DFT results

According to PBEsol + Landauer transport, Ru segregated at the fcc Cu Σ5 (310)[001] symmetric tilt GB (substituted for Cu, areal solute concentration 1.24 atoms/nm²) (remark: the same calculation in r2SCAN missed its lab check on pure metals' clean boundaries; what a magnetic solute adds depends strongly on the functional; the functionals differ on the solute's moment; may not be converged; its magnetic state is unsure) has a spin-resolved specific resistance (spin up) of 0.625 fΩ m² and a spin-down channel area-specific resistance of 0.625 fΩ m².

At the PBEsol + Landauer transport level, Co substituting for Al at the Σ5 (310)[001] symmetric tilt grain boundary in CsCl-type NiAl (3.86 solute atoms per nm²) (remark: the same calculation in r2SCAN missed its lab check on pure metals' clean boundaries; the functionals differ widely on the added resistance; what a magnetic solute adds depends strongly on the functional; may not be converged) shows a spin-resolved specific resistance (spin up) of 1.14 fΩ m² and a spin-down channel area-specific resistance of 1.61 fΩ m².

At the PBEsol + Landauer transport level, the Σ9 (114)[1-10] symmetric tilt grain boundary in rock-salt HfN (remark: the same calculation in r2SCAN missed its lab check on pure metals' clean boundaries; its magnetic state is unsure) shows a spin-resolved specific resistance (spin up) of 4.44 fΩ m² and a spin-down channel area-specific resistance of 4.43 fΩ m².

According to PBEsol + Landauer transport, Mn at the symmetric Σ11 (113)[1$\bar{1}$0] tilt GB in face-centered cubic Ir (substituted for Ir, areal solute concentration 8.16 atoms/nm²) (remark: the same calculation in r2SCAN missed its lab check on pure metals' clean boundaries; what a magnetic solute adds depends strongly on the functional; may not be converged) has a spin-resolved specific resistance (spin up) of 0.788 fΩ m² and a spin-down channel area-specific resistance of 1.40 fΩ m².

At the PBEsol + Landauer transport level, Mn at the Σ3 (111)[1-10] symmetric tilt grain boundary in bcc Mo (substituting for Mo, 1.45 solute atoms per nm²) (remark: the same calculation in r2SCAN missed its lab check on pure metals' clean boundaries; what a magnetic solute adds depends strongly on the functional; the functionals differ on the solute's moment; may not be converged; its magnetic state is unsure) shows a spin-resolved specific resistance (spin up) of 1.54 fΩ m² and a spin-down channel area-specific resistance of 1.54 fΩ m².

At the LDA + Landauer transport level, the TaN (11$\bar{2}$3) twin boundary (WC type) (remark: the same calculation in r2SCAN missed its lab check on pure metals' clean boundaries; sensitive to the cell, as the crystal has few channels; its magnetic state is unsure) shows a spin-resolved specific resistance (spin up) of 53.1 fΩ m² and a spin-down channel area-specific resistance of 53.1 fΩ m².

According to PBEsol + Landauer transport, the hcp Ti(0001) / bcc W(110) junction (listed from the bottom up, matched at 14:15 surface cells, strained by up to 1%, close-packed rows parallel) (remark: the same calculation in r2SCAN missed its lab check; an idealized interface; may not be converged; its magnetic state is unsure) has a spin-resolved specific resistance (spin up) of 5.44 fΩ m² and a spin-down channel area-specific resistance of 5.44 fΩ m².

At the LDA + Landauer transport level, Co solute at the (11$\bar{2}$1)[1$\bar{1}$00] STGB in hcp Ru (substituted for Ru, areal solute concentration 2.39 atoms/nm²) (remark: the same calculation in r2SCAN missed its lab check on pure metals' clean boundaries; what a magnetic solute adds depends strongly on the functional; the functionals differ on the solute's moment; may not be converged; its magnetic state is unsure) shows a spin-resolved specific resistance (spin up) of 0.857 fΩ m² and a spin-down channel area-specific resistance of 0.847 fΩ m².